Within HSE06 ΔSCF on r2SCAN+rVV10 geometries, a surface Hf atom (bonded to 7 O; 1.8 Å below the adsorbate-free surface's top heavy atom) beside intact adsorbed HfCl4 on OH-terminated m-HfO2(-111) (terminal OH: 2.3 nm⁻², bridging OH: 2.3 nm⁻²) (coverage = 0.76/nm2) (remark: its lab check passed, but had no case like this; partly dissociated, with a bond stretched by over 18%; its calibration, in a metal, may not carry over; at best metastable, as a reacted form is lower; a bond of the surface opens; less sure for a transition metal in a compound) is found to have a Hf 4f7/2 BE (vs. E_vac of the adsorbate-free surface, one-point calibration to experiment) of 21.30 eV.
Within HSE06 ΔSCF on r2SCAN+rVV10 geometries, a Hf atom (in C3H11HfO3Si; bonded to 3 O, and to 2 O of the surface) of the adsorbed product of the step Hf-O-H* + SiMe3(NMe2) → Hf-O-SiMe3* + HNMe2 (earlier: HfCl4 binds at O-H and loses Cl as HCl, then H2O replaces the grafted group's Cl with OH, releasing HCl (three times)) on hydroxylated α-cristobalite SiO2(101) (single silanols, 4.9 OH/nm²) (coverage = 0.61/nm2) (remark: its lab check passed, but had no case like this; its calibration, in a metal, may not carry over; the product may have lower forms; less sure for a transition metal in a compound) is found to have a Hf 4f7/2 BE (vs. E_vac of the adsorbate-free surface, one-point calibration to experiment) of 22.61 eV.
A Hf atom (bonded to 4 N, and to Mo of the surface) of intact adsorbed Hf(NMe2)4 on clean (110) surface of molybdenum (coverage = 0.89/nm2) was studied in PBEsol ΔSCF on r2SCAN+rVV10 geometries (remark: its lab check passed, but had no case like this; its calibration, in a metal, may not carry over; less sure for a transition metal in a compound), where its Hf 4f7/2 BE (vs. E_F, one-point calibration to experiment) equals 14.90 eV.
Within PBEsol ΔSCF on r2SCAN+rVV10 geometries, a Hf atom (in C9H24HfN3; bonded to 3 N, and to 3 O of the surface) of the adsorbed product of the step O-H* + Hf(NEtMe)4 → O-Hf(NEtMe)3* + HNEtMe on hydroxyl-terminated α-Al2O3(0001) at a bridging OH coverage of 15.3 nm⁻² (coverage = 0.73/nm2) (remark: its lab check passed, but had no case like this; its calibration, in a metal, may not carry over; the product may have lower forms; less sure for a transition metal in a compound) is found to have a Hf 4f7/2 BE (vs. E_vac of the adsorbate-free surface, one-point calibration to experiment) of 18.83 eV.
Within HSE06 ΔSCF on r2SCAN+rVV10 geometries, a Hf atom (in C4H12HfO4; bonded to 4 O, and to 2 Cl of the surface) of reacted Hf(OMe)4 (turned into C4H12Cl2HfO4 (with Cl2 from the slab, on Si)) on Si(100)-(2×1):Cl with Cl–Si–Si–Cl dimers (coverage = 0.85/nm2) (remark: its lab check passed, but had no case like this; its calibration, in a metal, may not carry over; other products may be lower; less sure for a transition metal in a compound) is found to have a Hf 4f7/2 BE (vs. E_vac of the adsorbate-free surface, one-point calibration to experiment) of 21.88 eV.
A Hf atom (in C9H17HfN2; bonded to 2 N and 5 C, and to N of the surface) of the adsorbed product of the step N-H* + HfCp(NMe2)3 → N-Hf(C5H5)(NMe2)2* + HNMe2 on β-Si3N4(0001) with 6.0 NH2 and 6.0 NH per nm² (coverage 0.67 per nm²) was studied in r2SCAN ΔSCF on r2SCAN+rVV10 geometries (remark: its lab check passed, but had no case like this; its calibration, in a metal, may not carry over; the product may have lower forms; less sure for a transition metal in a compound), where its Hf 4f7/2 BE (vs. E_vac of the adsorbate-free surface, one-point calibration to experiment) equals 19.78 eV.